Simulation summary

a-InGaZnO4 obtained at a quenching rate of 3 K ps⁻¹, Ga atom (neighbours O at 1.88, 1.90, 1.92, 2.06 and 2.19 Å; nearest metal In at 2.95 Å; 3.43 Å from the defect) at an O vacancy (charge +2; the missing O was bonded to 2 In and 2 Ga; nearest metals Ga at 2.0 Å, Ga at 2.3 Å, In at 2.5 Å, In at 2.5 Å and Ga at 3.0 Å) / HSE06 on r²SCAN geometries (remark: such values missed their lab check; a learned potential made the glass; the sign means little, as η is near 1) / C_Q (e²qQ/h) of ⁷¹Ga 27.4 MHz / ηQ 0.92